ωB97M-V//r2SCAN+rVV10 gives the reaction H2O(g) + Cl* → OH* + HCl(g) (exchange with a surface group; the molecule's H atom bonds to the surface group's Cl atom, and the rest of the molecule stays on the surface) at a surface Ga atom on otherwise H-covered GaN(0001) (H on three top atoms in four, a neighbouring Ga bears H, 1.05 nm² cell) (remark: not checked against measurements; no saddle was found) an activation barrier (from the adsorbed state) of 2.48 eV.

DD-PBE0 on HSE06 geometries gives N on O's site next to S on O's site in β-Ga2O3 in C2/m (charge 0, spin 1/2, on the O site with 3 Ga at a mean 1.91 Å and the O site with 3 Ga at a mean 1.87 Å, about C1 symmetry, nucleus: Ga with 2 O at 1.82 to 1.84 Å, 1 N at 1.86 Å and 1 S at 2.19 Å, 1.86 Å from the atom with the most spin) (remark: this charge is never the stable one; the isotropic part lacks core polarization) an isotropic ⁶⁹Ga hyperfine coupling a of -132 MHz and an axial ⁶⁹Ga hyperfine coupling b (A∥ = a + 2b) of 2.72 MHz.

r2SCAN ΔSCF on HSE06 geometries gives an O atom (bonded to 1 Si at 1.65 Å, 1 Zr at 2.07 Å and 1 Hf at 2.47 Å; 3.6 Å from the defect's centre; at the interface) at an O vacancy with added 2 H (charge +2; 0.7 Å into the amorphous SiO2 from the interface) in a stack of orthorhombic Hf0.5Zr0.5O2(100)/amorphous SiO2 stack (remark: atoms' shifts narrowly missed their lab check; one small model of the interface; the alloy is an ordered stand-in; includes a wider rearrangement of the stack) a core-level O 1s binding-energy shift (relative to the same atom without the defect) of 0.66 eV.

TASK gives an O vacancy with added H near the interface of SiO2 on the polar faces of GaN (2.5 Å into the amorphous SiO2 from interface 1, the Ga face, (0001), of GaN against SiO2) (remark: one site in one model; the passivant doesn't stay bonded at the defect; the defect moves or rebonds away from this site; the same calculation in HSE06 missed its lab check) a transition level above valence band of GaN (+3/+1) of 1.11 eV.

HSE06 hybrid DFT predicts that Os at the Hf position in monoclinic HfO2 in P21/c, monoclinic (q = +3, S = 1/2, approximately C1 symmetry) has a net spin on all the Hf atoms of 0.01 electrons, a net spin on all the O atoms of 0.32 electrons and a net spin on all the Os atoms of 0.67 electrons.

GGA-PBEsol gives randomly placed Sn atoms on W sites in W in Im-3m (3.0 per 100 lattice sites) a shortest distance from Sn to the nearest Sn of 2.87 Å, a shortest distance from Sn to the nearest W of 2.73 Å and a shortest distance from W to the nearest W of 2.61 Å.

optB88-vdW//rev-vdW-DF2 gives the reaction SiH3N(CH3)2* → N(CH3)2* + SiH3* on Co/Si-terminated CoSi(100) precovered with 13.7 Si per nm² (1.17 nm² cell) (remark: the same calculation in rev-vdW-DF2 missed its lab check on clean surfaces' barriers) an activation barrier from the adsorbed reactant of 0.47 eV and an energy of the transition state relative to the gas-phase reactant of -0.53 eV.

r2SCAN+rVV10 gives the reaction C2H5* + H* → C2H6(g) (recombinative desorption) at two bonded surface atoms (In-C2H5 and As-H) on otherwise bare InAs(110) (A = 1.57 nm² per surface cell) a C-H distance at the transition state (a bond that the reaction forms) of 1.64 Å, a In-C distance at the transition state (a bond that the reaction breaks) of 2.36 Å, a As-H distance at the transition state (a bond that the reaction breaks) of 1.81 Å and a lower bound on the transition state's imaginary frequency of 1174 cm-1.